Relaxed structures from a DFT study of interstitial H near the interface of Si3N4 on Si(111)

They can include metastable forms and reference structures, such as a clean host or a free molecule. Learned potentials proposed many of the starting structures, and made any amorphous part.

A periodic cell (H26N83Si172, charge -1), relaxed in r2SCAN:
281
Lattice="11.5491 0 0 0 13.3358 0 -0.9832 0.6514 26.3475" pbc="T T T"
Si 1.613 3.396 0.488
Si 7.428 6.516 0.454
Si 11.142 6.691 0.468
Si 3.616 6.932 0.568
Si 11.224 0.318 0.731
Si 5.278 3.609 0.699
Si 1.789 10.19 0.661
Si 5.686 10.216 0.72
Si 3.492 0.195 0.773
Si 9.322 10.245 0.928
Si 9.343 3.392 0.994
Si 7.492 0.189 1.144
Si 1.643 5.696 1.179
Si 11.319 9.006 1.269
Si 7.474 8.864 1.392
Si 5.444 5.769 1.528
Si 3.686 9.105 1.46
Si 1.575 12.403 1.496
Si 3.488 2.394 1.567
Si 7.26 2.482 1.6
Si 9.322 5.672 1.592
Si 5.466 12.415 1.552
Si 11.323 2.423 1.71
Si 9.434 12.427 1.807
Si 1.674 5.701 3.666
Si 11.328 9.024 3.721
Si 7.451 8.994 3.797
Si 3.64 9.063 3.818
Si 3.565 2.403 3.906
Si 7.389 2.422 3.935
Si 9.354 5.723 3.931
Si 5.515 5.757 3.89
Si 1.634 12.405 3.867
Si 5.487 12.42 3.894
Si 11.307 2.396 4.014
Si 9.428 12.4 4.088
Si 1.696 7.914 4.537
Si 3.568 4.631 4.633
Si 9.401 7.96 4.623
Si 3.575 11.28 4.619
Si 7.423 11.259 4.614
Si 1.674 1.276 4.724
Si 5.487 1.298 4.711
Si 9.336 1.316 4.746
Si 7.42 4.626 4.704
Si 11.32 4.64 4.652
Si 5.528 7.964 4.681
Si 11.335 11.218 4.691
Si 1.7 7.917 6.933
Si -0.248 4.615 7.019
Si 3.595 4.61 7.021
Si 7.449 4.613 7.043
Si 5.524 7.968 7.033
Si 9.385 7.951 6.987
Si -0.227 11.276 7.03
Si 3.6 11.286 6.962
Si 7.417 11.288 6.992
Si 1.692 1.285 7.059
Si 5.516 1.291 7.057
Si 9.347 1.287 7.092
Si 1.698 10.151 7.723
Si 9.357 10.182 7.732
Si -0.238 0.194 7.812
Si 1.662 3.515 7.846
Si -0.23 6.833 7.758
Si 3.612 6.819 7.802
Si 7.444 6.833 7.769
Si 5.502 10.193 7.821
Si 3.606 13.484 7.791
Si 5.536 3.514 7.859
Si 9.366 3.501 7.864
Si 7.413 13.506 7.874
Si 1.696 10.186 10.046
Si -0.225 6.824 10.107
Si 7.422 6.794 10.107
Si 9.342 10.184 10.06
Si 3.697 13.43 10.114
Si 1.665 3.514 10.226
Si 5.572 3.5 10.245
Si 9.362 3.479 10.243
Si 3.632 6.791 10.172
Si 5.52 10.173 10.19
Si -0.2 13.567 10.172
Si 7.434 13.486 10.271
Si -0.249 9.085 10.713
Si 3.62 2.329 10.811
Si 3.564 9.029 10.837
Si 7.453 9.011 10.836
Si 9.366 5.736 10.862
Si 1.732 12.407 10.854
Si 9.433 12.394 10.857
Si 1.693 5.754 10.999
Si -0.259 2.44 11.103
Si 5.553 5.711 11.091
Si 7.459 2.352 11.154
Si 5.567 12.325 11.182
Si -0.277 9.084 13.001
Si 3.599 2.36 13.112
Si 7.384 9.068 13.147
Si 9.351 5.825 13.183
Si 3.476 9.068 13.15
Si 7.349 11.37 13.156
Si 9.432 12.376 13.168
Si 1.668 12.454 13.195
Si 1.777 5.816 13.39
Si -0.296 2.576 13.542
Si 5.593 5.739 13.537
Si 7.471 2.308 13.632
Si 5.317 12.36 13.584
Si 9.358 8.064 13.879
Si -0.19 11.253 13.884
Si 1.663 1.367 14.014
Si 5.426 8.092 14
Si 3.638 4.485 14.073
Si 1.533 8.069 14.071
Si -0.252 5.043 14.187
Si 3.365 11.142 14.194
Si 9.542 1.071 14.289
Si 5.303 1.24 14.335
Si 7.633 4.66 14.327
N 9.697 8.222 15.598
N 5.345 8.642 15.642
H 7.624 10.553 15.585
N 0.149 11.215 15.631
N 1.945 1.459 15.73
N 3.522 3.888 15.685
H 7.125 2.129 15.79
N -0.538 5.866 15.819
N 1.047 8.423 15.807
N 2.992 10.451 15.834
N 9.854 13.583 15.855
N 8.089 4.811 16.03
H 9.424 9.132 15.956
N 4.773 1.252 16.075
H 6.069 8.252 16.242
H 7.83 10.269 16.249
Si 3.33 2.25 16.306
Si -0.412 7.606 16.312
Si 1.326 10.101 16.329
H 1.539 0.769 16.365
H -0.31 3.164 16.639
Si 9.717 5.009 16.627
Si 4.293 9.563 16.632
Si -0.581 12.396 16.654
N 7.166 2.242 16.804
N 10.272 3.386 16.844
Si 8.767 13.357 17.187
Si 7.105 3.938 17.252
Si 4.023 4.399 17.269
N 7.046 13.002 17.252
Si 5.944 1.152 17.364
N 5.63 4.61 17.509
H 3.223 7.632 17.528
H 8.188 7.879 17.539
H 3.515 12.422 17.574
H 1.997 5.445 17.666
N 5.224 10.563 17.678
N 9.675 11.905 17.668
N 0.653 13.053 17.73
N 3.651 8.51 17.813
N 3.245 2.881 17.889
N 2.937 5.537 18.037
N 0.994 10.399 18.032
Si 6.614 11.502 18.033
N 10.849 8.151 18.055
H 0.322 0.561 18.191
N 9.573 5.808 18.153
Si 9.643 2.713 18.275
N 9.386 1.039 18.427
Si 9.28 7.435 18.396
N 3.223 12.158 18.511
N 8.171 3.609 18.637
N 7.855 10.368 18.559
Si 1.556 11.936 18.711
H 10.111 5.388 18.902
N 5.133 1.436 19.012
Si 0.091 9.336 19.046
H 0.159 3.508 19.144
Si 9.253 11.22 19.145
Si 4.458 11.154 19.174
Si 4.442 8.378 19.311
Si 3.759 2.554 19.444
N -0.597 2.895 19.423
N 6.135 8.119 19.377
H 7.335 1.066 19.541
N 5.889 12.07 19.477
Si 3.079 5.576 19.746
Si 7.352 9.256 19.695
Si 8.698 0.669 19.939
H 1.641 1.707 19.916
N 8.484 7.776 20
N 10.351 10.159 20.015
Si 7.791 4.182 20.166
N 3.718 7.118 20.16
Si 5.585 13.586 20.165
N 4.061 4.157 20.272
N 6.604 5.418 20.285
N 4.136 9.816 20.273
N 8.604 12.334 20.322
N 1.188 8.999 20.364
N 1.509 11.968 20.447
N 2.439 1.973 20.489
N 1.524 6.11 20.532
Si 6.834 7.015 20.473
Si 2.209 7.686 20.835
H 9.093 7.873 20.819
N 9.283 4.527 20.931
Si 10.377 3.162 20.995
N 9.174 1.819 21.151
N 6.775 3.241 21.229
Si 5.505 4.413 21.218
N 7.205 9.939 21.23
N 4.374 12.959 21.265
Si 1.366 10.49 21.376
N 6.57 0.658 21.566
Si 2.772 12.512 21.62
Si 7.748 11.555 21.72
N 0.336 3.916 21.782
Si 10.217 10.107 21.791
Si 0.664 5.577 21.903
Si 7.613 1.964 21.967
Si 3.775 9.651 22.041
N 6.53 7.36 22.145
Si 2.071 1.957 22.202
N 2.746 10.937 22.342
N 2.739 8.258 22.381
Si 9.427 5.043 22.521
N -0.84 6.213 22.52
N 0.154 10.442 22.523
Si 6.606 8.978 22.558
N 9.126 11.176 22.61
Si 5.492 13.142 22.57
N 9.611 8.703 22.763
N 2.424 13.675 22.769
N 5.184 4.993 22.863
N 6.536 11.899 23.012
H 2.606 5.486 23.106
N 5.083 9.555 23.077
N 0.596 1.919 23.184
N 3.331 2.697 23.24
N 8.054 5.514 23.317
N 1.687 5.889 23.285
N 9.951 3.622 23.403
Si 6.455 6.116 23.388
Si 0.1 3.525 23.485
N 7.815 1.908 23.664
Si 10.486 7.481 23.653
Si 1.98 7.549 23.778
Si 8.911 9.93 23.8
Si 3.298 1.079 24.027
Si 4.39 3.858 23.994
N 4.963 13.915 24.009
N 0.431 8.213 24.134
N 7.293 9.54 24.092
Si 5.949 10.664 24.079
Si 0.203 9.952 24.182
Si 6.359 1.533 24.556
Si 9.123 2.676 24.584
Si 0.586 1.71 24.895
N 5.605 2.993 24.861
N 10.183 10.175 24.909
Si 8.352 5.709 25.002
H 3.914 7.981 24.967
H 2.049 11.187 24.976
N 6.728 6.457 25.15
N 9.682 6.88 25.127
N 0.637 3.491 25.156
H 6.286 3.669 25.205
N 2.97 7.665 25.172
H 4.951 12.268 25.225
N 10.349 1.472 25.346
H 3.35 5.564 25.313
N 1.145 10.838 25.27
H 10.144 11.101 25.318
N 2.163 0.997 25.38
N 3.87 4.697 25.383
N 5.057 11.264 25.38
N 8.535 4.042 25.589
H 7.673 13.33 25.596
H 8.148 11.287 25.837
N 7.07 0.765 25.856

A periodic cell (H26N83Si172, charge +1), relaxed in r2SCAN:
281
Lattice="11.5491 0 0 0 13.3358 0 -0.9832 0.6514 26.3475" pbc="T T T"
Si 1.614 3.396 0.495
Si 7.431 6.513 0.453
Si 11.144 6.691 0.466
Si 3.618 6.932 0.569
Si 11.225 0.316 0.732
Si 5.276 3.605 0.705
Si 1.791 10.189 0.656
Si 5.689 10.215 0.715
Si 3.493 0.193 0.774
Si 9.321 10.243 0.922
Si 9.344 3.392 1.001
Si 7.493 0.189 1.15
Si 1.643 5.697 1.179
Si 11.318 9.008 1.253
Si 7.475 8.859 1.384
Si 5.444 5.767 1.526
Si 3.686 9.106 1.457
Si 1.574 12.401 1.492
Si 5.465 12.412 1.55
Si 3.484 2.39 1.572
Si 7.256 2.481 1.61
Si 9.324 5.672 1.593
Si 11.323 2.418 1.717
Si 9.434 12.423 1.803
Si 1.663 5.701 3.666
Si 11.317 9.021 3.713
Si 7.442 8.987 3.787
Si 3.628 9.059 3.817
Si 3.544 2.398 3.914
Si 9.344 5.72 3.93
Si 5.505 5.753 3.887
Si 1.621 12.401 3.864
Si 5.473 12.414 3.891
Si 7.372 2.422 3.951
Si 11.293 2.39 4.024
Si 9.417 12.393 4.083
Si 1.682 7.915 4.537
Si 3.556 4.629 4.63
Si 9.39 7.957 4.617
Si 3.558 11.276 4.616
Si 7.41 11.252 4.597
Si 1.656 1.264 4.737
Si 5.461 1.29 4.715
Si 9.319 1.307 4.746
Si 7.408 4.631 4.713
Si 11.309 4.638 4.652
Si 5.517 7.96 4.673
Si 11.323 11.213 4.686
Si 1.68 7.916 6.935
Si 3.573 4.609 7.017
Si 11.279 4.617 7.018
Si 9.366 7.944 6.981
Si 5.506 7.957 7.024
Si -0.25 11.272 7.026
Si 3.571 11.274 6.963
Si 7.395 11.28 6.97
Si 1.653 1.282 7.079
Si 5.477 1.291 7.069
Si 9.319 1.285 7.093
Si 7.428 4.619 7.056
Si 1.669 10.149 7.734
Si 9.333 10.177 7.709
Si 1.639 3.519 7.846
Si -0.25 6.834 7.761
Si 3.591 6.816 7.798
Si 7.425 6.844 7.793
Si 5.483 10.185 7.796
Si -0.277 13.515 7.837
Si 3.561 13.466 7.81
Si 7.378 13.494 7.848
Si 5.511 3.516 7.86
Si 9.344 3.499 7.857
Si 9.316 10.181 10.03
Si -0.248 6.821 10.11
Si 7.405 6.827 10.142
Si 1.662 10.163 10.065
Si 1.626 3.531 10.222
Si 5.55 3.512 10.245
Si 9.324 3.473 10.231
Si 3.618 6.785 10.166
Si 5.48 10.18 10.158
Si 3.576 13.466 10.153
Si 7.358 13.499 10.232
Si -0.295 13.57 10.209
Si -0.296 9.081 10.729
Si 3.582 2.364 10.837
Si 3.546 9.021 10.839
Si 9.328 12.382 10.84
Si 9.345 5.728 10.865
Si 7.426 9.059 10.855
Si 1.605 12.365 10.937
Si 1.673 5.766 11.011
Si -0.294 2.454 11.116
Si 5.538 5.723 11.109
Si 5.432 12.362 11.077
Si 7.423 2.348 11.165
Si -0.32 9.017 13.012
Si 3.616 2.372 13.128
Si 9.331 12.428 13.14
Si 9.344 5.732 13.179
Si 3.471 9.012 13.151
Si 7.4 9.088 13.176
Si 1.87 12.566 13.258
Si 1.773 5.815 13.398
Si -0.318 2.595 13.546
Si 5.337 12.34 13.487
Si 7.448 2.297 13.645
Si 5.602 5.732 13.55
Si 9.328 7.947 13.901
Si 5.441 8.083 14.014
Si 7.395 11.297 13.968
Si 1.645 1.421 14.077
Si 3.642 4.502 14.102
Si 1.511 8.069 14.084
Si -0.237 5.032 14.214
Si 3.393 11.061 14.2
Si 9.534 1.093 14.308
Si 5.301 1.208 14.346
Si 10.695 10.894 14.277
Si 7.628 4.633 14.351
H 9.561 10.415 15.105
H 7.521 11.184 15.447
N 9.629 8.047 15.629
N 5.388 8.656 15.646
N 0.289 11.374 15.554
N 3.549 3.892 15.699
N 1.943 1.504 15.77
H 7.089 2.158 15.794
N -0.485 5.832 15.833
N 1 8.475 15.789
N 3.033 10.447 15.834
N 9.872 13.607 15.852
N 8.111 4.802 16.035
H 9.236 8.894 16.024
N 4.772 1.22 16.076
H 6.11 8.258 16.245
Si 3.358 2.262 16.331
Si -0.414 7.582 16.335
Si 1.352 10.143 16.317
H 1.547 0.811 16.414
Si 9.742 4.997 16.639
H -0.281 3.17 16.683
Si 4.33 9.555 16.655
Si -0.522 12.467 16.667
N 7.146 2.26 16.806
N 10.287 3.37 16.84
Si 8.789 13.356 17.193
Si 7.115 3.95 17.268
Si 4.046 4.418 17.289
N 7.066 13.012 17.263
Si 5.955 1.149 17.382
N 5.651 4.652 17.503
H 3.249 7.619 17.536
H 8.194 7.855 17.576
N 9.726 11.911 17.644
H 3.547 12.432 17.581
H 2.004 5.419 17.685
N 5.247 10.567 17.683
N 3.669 8.504 17.816
N 0.695 13.107 17.752
N 3.283 2.893 17.903
N 2.945 5.545 18.044
N 10.859 8.155 18.048
N 0.99 10.433 18.006
Si 6.639 11.503 18.039
H 0.346 0.592 18.244
N 9.613 5.801 18.159
Si 9.656 2.714 18.284
N 9.402 1.04 18.427
Si 9.299 7.421 18.421
N 7.885 10.363 18.522
N 3.245 12.153 18.51
N 8.183 3.612 18.642
Si 1.58 11.956 18.721
H 10.111 5.359 18.925
N 5.146 1.433 19.017
Si 0.109 9.346 19.036
Si 9.281 11.219 19.124
H 0.17 3.518 19.153
Si 4.48 11.155 19.186
Si 4.462 8.376 19.32
N -0.583 2.899 19.426
N 6.156 8.117 19.37
H 7.353 1.071 19.539
Si 3.776 2.558 19.466
N 5.912 12.07 19.48
Si 7.375 9.257 19.679
Si 3.09 5.579 19.759
Si 8.713 0.668 19.942
H 1.654 1.714 19.92
N 8.505 7.773 20.01
N 10.371 10.16 20.001
Si 7.802 4.18 20.178
N 3.733 7.119 20.166
Si 5.605 13.585 20.172
N 4.077 4.16 20.279
N 6.619 5.417 20.291
N 1.215 9.012 20.34
N 4.154 9.816 20.274
N 8.623 12.329 20.299
N 1.523 11.977 20.447
N 2.451 1.978 20.494
N 1.535 6.114 20.535
Si 6.848 7.016 20.477
Si 2.22 7.691 20.834
H 9.104 7.876 20.838
N 9.297 4.526 20.935
Si 10.392 3.162 21.003
N 9.189 1.819 21.153
N 6.784 3.237 21.234
Si 5.52 4.416 21.23
N 7.22 9.943 21.213
N 4.391 12.962 21.266
Si 1.383 10.494 21.373
N 6.597 0.649 21.567
Si 2.788 12.519 21.625
Si 7.76 11.558 21.709
N 0.349 3.917 21.787
Si 10.231 10.109 21.784
Si 0.674 5.579 21.907
Si 7.629 1.962 21.974
Si 3.786 9.652 22.044
N 6.543 7.363 22.144
Si 2.081 1.963 22.21
N 2.761 10.942 22.339
N 2.739 8.267 22.38
Si 9.437 5.045 22.525
N -0.831 6.215 22.522
Si 6.621 8.984 22.549
N 0.169 10.438 22.516
N 9.141 11.18 22.597
Si 5.509 13.142 22.575
N 9.624 8.707 22.758
N 2.437 13.681 22.772
N 5.194 4.997 22.87
N 6.55 11.895 23.011
H 2.616 5.49 23.11
N 5.097 9.554 23.073
N 0.605 1.923 23.191
N 3.342 2.7 23.246
N 8.061 5.513 23.32
N 1.696 5.891 23.289
N 9.962 3.625 23.41
Si 6.464 6.122 23.39
Si 0.11 3.53 23.492
N 7.825 1.91 23.67
Si 10.495 7.484 23.653
Si 1.985 7.552 23.78
Si 8.923 9.936 23.792
Si 3.311 1.082 24.03
Si 4.398 3.862 24.002
N 4.977 13.919 24.01
N 0.436 8.216 24.14
N 7.308 9.542 24.085
Si 5.962 10.662 24.078
Si 0.213 9.956 24.179
Si 6.368 1.54 24.563
Si 9.133 2.678 24.589
Si 0.594 1.71 24.899
N 5.615 3 24.872
N 10.192 10.188 24.905
Si 8.359 5.709 25.002
H 3.924 7.967 24.972
H 2.059 11.192 24.978
N 9.688 6.882 25.129
N 0.643 3.491 25.166
H 6.299 3.677 25.208
N 6.736 6.458 25.154
N 2.974 7.668 25.175
H 4.957 12.266 25.221
H 3.331 5.548 25.324
N 1.154 10.843 25.268
H 10.155 11.123 25.295
N 2.172 0.998 25.384
N 10.357 1.473 25.354
N 3.868 4.692 25.393
N 5.066 11.262 25.379
N 8.542 4.043 25.599
H 7.67 13.332 25.603
H 8.144 11.289 25.835
N 7.076 0.772 25.866

A periodic cell (H26N83Si172, net moment 1 μB), relaxed in r2SCAN:
281
Lattice="11.5491 0 0 0 13.3358 0 -0.9832 0.6514 26.3475" pbc="T T T"
Si 1.607 3.399 0.501
Si 7.422 6.519 0.461
Si 11.138 6.698 0.473
Si 3.61 6.938 0.575
Si 11.219 0.321 0.739
Si 5.27 3.613 0.714
Si 1.781 10.195 0.665
Si 5.68 10.218 0.724
Si 3.489 0.199 0.779
Si 9.315 10.249 0.934
Si 9.342 3.394 0.998
Si 7.487 0.195 1.156
Si 1.637 5.701 1.184
Si 11.312 9.011 1.277
Si 7.469 8.866 1.396
Si 5.437 5.775 1.534
Si 3.678 9.112 1.464
Si 1.57 12.409 1.5
Si 3.479 2.396 1.58
Si 7.256 2.49 1.611
Si 9.318 5.675 1.593
Si 5.462 12.418 1.555
Si 11.32 2.423 1.724
Si 9.43 12.432 1.812
Si 1.666 5.706 3.669
Si 11.319 9.031 3.728
Si 7.443 8.998 3.8
Si 3.631 9.071 3.824
Si 3.552 2.407 3.923
Si 7.382 2.437 3.949
Si 9.349 5.728 3.933
Si 5.507 5.765 3.896
Si 1.627 12.414 3.872
Si 5.481 12.427 3.896
Si 11.3 2.398 4.032
Si 9.422 12.408 4.092
Si 1.687 7.919 4.538
Si 3.562 4.638 4.636
Si 9.394 7.965 4.622
Si 3.568 11.289 4.612
Si 7.418 11.263 4.604
Si 1.667 1.274 4.749
Si 5.481 1.305 4.713
Si 7.414 4.642 4.715
Si 11.314 4.645 4.654
Si 5.519 7.971 4.681
Si 11.33 11.227 4.69
Si 9.326 1.322 4.754
Si 1.692 7.923 6.934
Si -0.256 4.624 7.021
Si 3.588 4.617 7.022
Si 5.513 7.971 7.034
Si 9.377 7.956 6.987
Si -0.232 11.289 7.028
Si 3.59 11.295 6.954
Si 7.413 11.296 6.978
Si 1.678 1.289 7.094
Si 5.512 1.307 7.061
Si 9.336 1.301 7.102
Si 7.442 4.633 7.058
Si 1.693 10.158 7.709
Si 9.354 10.19 7.706
Si -0.262 0.194 7.838
Si 1.656 3.528 7.848
Si -0.236 6.841 7.755
Si 3.602 6.822 7.801
Si 7.438 6.856 7.789
Si 5.497 10.203 7.789
Si 3.612 13.487 7.797
Si 5.532 3.528 7.858
Si 9.359 3.517 7.864
Si 7.405 13.506 7.865
Si 1.698 10.198 10.031
Si 9.35 10.196 10.029
Si -0.229 6.825 10.104
Si 7.417 6.842 10.138
Si 5.494 10.21 10.149
Si 3.636 13.48 10.13
Si 1.651 3.532 10.225
Si 5.575 3.522 10.243
Si 9.346 3.489 10.243
Si 3.631 6.795 10.172
Si -0.251 13.567 10.21
Si 7.402 13.501 10.26
Si -0.245 9.09 10.68
Si 3.618 2.373 10.825
Si 3.565 9.037 10.82
Si 7.441 9.082 10.812
Si 9.358 5.75 10.865
Si 1.7 12.411 10.867
Si 9.377 12.383 10.869
Si 1.687 5.764 11.007
Si -0.273 2.457 11.111
Si 5.558 5.73 11.101
Si 5.479 12.375 11.108
Si 7.451 2.364 11.165
Si -0.205 9.13 12.966
Si 3.617 2.369 13.12
Si 3.506 9.067 13.133
Si 7.388 9.118 13.131
Si 9.361 5.814 13.192
Si 9.393 12.364 13.189
Si 1.698 12.483 13.204
Si 1.783 5.812 13.403
Si -0.296 2.578 13.544
Si 5.609 5.74 13.546
Si 5.415 12.337 13.549
Si 7.482 2.324 13.646
Si 9.399 8.096 13.71
Si -0.175 11.295 13.868
Si 1.676 1.394 14.025
Si 5.446 8.084 13.997
Si 7.467 11.271 14.018
Si 3.656 4.492 14.09
Si 1.562 8.07 14.052
Si -0.253 5.049 14.202
Si 3.404 11.14 14.168
Si 9.541 1.077 14.291
Si 5.322 1.229 14.334
Si 7.647 4.675 14.363
N 9.718 8.407 15.542
H 7.66 11.036 15.486
N 5.353 8.626 15.644
N 0.136 11.216 15.623
N 1.949 1.477 15.74
N 3.542 3.892 15.696
H 9.809 9.421 15.678
H 7.091 2.162 15.794
N -0.588 5.926 15.849
N 1.03 8.454 15.782
N 3.007 10.463 15.814
N 9.858 13.593 15.856
N 4.777 1.238 16.069
N 8.112 4.838 16.072
H 8.883 8.156 16.077
Si 3.345 2.254 16.312
H 5.967 8.124 16.284
Si 1.342 10.132 16.319
H 1.546 0.782 16.37
Si -0.346 7.603 16.352
Si 4.301 9.565 16.628
H -0.291 3.141 16.657
Si 9.736 4.993 16.691
Si -0.58 12.409 16.655
N 7.154 2.259 16.808
N 10.294 3.376 16.866
Si 8.768 13.359 17.189
Si 7.106 3.946 17.276
Si 4.034 4.405 17.283
N 7.048 13.011 17.255
Si 5.944 1.155 17.371
N 5.64 4.642 17.515
H 3.235 7.622 17.519
H 8.278 7.745 17.544
H 3.524 12.433 17.573
H 1.992 5.39 17.691
N 5.223 10.569 17.667
N 9.674 11.9 17.652
N 0.657 13.058 17.725
N 3.656 8.506 17.801
N 3.264 2.884 17.894
N 2.933 5.536 18.042
N 10.858 8.152 18.043
N 1 10.408 18.018
Si 6.618 11.501 18.023
H 0.332 0.57 18.185
N 9.661 5.762 18.239
Si 9.654 2.701 18.299
N 9.389 1.031 18.432
Si 9.346 7.373 18.492
N 7.857 10.345 18.517
N 3.228 12.161 18.506
N 8.179 3.607 18.65
Si 1.563 11.947 18.712
N 5.135 1.432 19.014
H 10.025 5.256 19.038
Si 0.106 9.352 19.046
Si 9.249 11.208 19.128
H 0.163 3.493 19.185
Si 4.462 11.156 19.172
Si 4.442 8.375 19.306
N 6.14 8.103 19.359
H 7.335 1.06 19.534
Si 3.761 2.552 19.456
N -0.598 2.883 19.455
N 5.896 12.065 19.47
Si 7.343 9.255 19.678
Si 3.079 5.572 19.756
Si 8.693 0.658 19.943
H 1.648 1.687 19.921
N 8.491 7.774 20.014
N 10.352 10.151 19.999
Si 7.788 4.165 20.187
N 3.72 7.118 20.156
Si 5.591 13.58 20.165
N 4.063 4.155 20.279
N 6.607 5.407 20.294
N 4.141 9.814 20.263
N 8.598 12.318 20.302
N 1.196 9.002 20.353
N 1.509 11.971 20.442
N 2.439 1.974 20.492
N 1.526 6.109 20.538
Si 6.821 7.006 20.479
Si 2.211 7.685 20.837
N 9.284 4.517 20.941
H 9.069 7.897 20.857
Si 10.376 3.146 21.034
N 9.167 1.804 21.158
N 6.768 3.228 21.24
Si 5.503 4.407 21.234
N 7.2 9.934 21.212
N 4.377 12.954 21.259
Si 1.368 10.494 21.377
N 6.581 0.639 21.563
Si 2.774 12.517 21.62
Si 7.74 11.551 21.712
N 0.349 3.913 21.794
Si 10.218 10.107 21.785
Si 0.669 5.575 21.914
Si 7.61 1.95 21.979
Si 3.775 9.65 22.039
N 6.526 7.357 22.143
Si 2.068 1.964 22.209
N 2.749 10.94 22.335
N 2.735 8.262 22.378
Si 9.426 5.043 22.529
N -0.839 6.21 22.524
N 0.153 10.444 22.517
Si 6.603 8.977 22.552
N 9.122 11.172 22.594
Si 5.491 13.137 22.572
N 9.611 8.701 22.75
N 2.426 13.679 22.767
N 5.182 4.994 22.871
N 6.532 11.889 23.008
H 2.61 5.489 23.12
N 5.082 9.552 23.071
N 0.593 1.915 23.192
N 3.329 2.7 23.244
N 8.054 5.516 23.323
N 1.691 5.895 23.292
N 9.95 3.604 23.388
Si 6.454 6.116 23.398
Si 0.102 3.523 23.497
N 7.812 1.9 23.672
Si 10.487 7.482 23.655
Si 1.98 7.555 23.783
Si 8.909 9.928 23.791
Si 3.296 1.08 24.031
Si 4.385 3.859 24.007
N 4.963 13.916 24.004
N 0.429 8.219 24.129
N 7.293 9.536 24.081
Si 5.947 10.658 24.081
Si 0.2 9.958 24.183
Si 6.355 1.532 24.566
Si 9.123 2.671 24.589
Si 0.582 1.707 24.905
N 5.602 2.993 24.867
N 10.177 10.175 24.899
Si 8.352 5.713 25.011
H 3.915 7.978 24.976
H 2.043 11.195 24.984
N 9.681 6.887 25.128
N 0.63 3.49 25.165
H 6.28 3.668 25.22
N 6.726 6.459 25.154
N 2.966 7.674 25.177
H 4.954 12.264 25.227
H 3.332 5.555 25.326
N 1.137 10.847 25.271
H 10.132 11.095 25.321
N 2.162 0.998 25.384
N 10.345 1.471 25.352
N 3.863 4.695 25.395
N 5.053 11.258 25.38
N 8.544 4.043 25.591
H 7.67 13.335 25.61
H 8.141 11.287 25.841
N 7.062 0.766 25.866
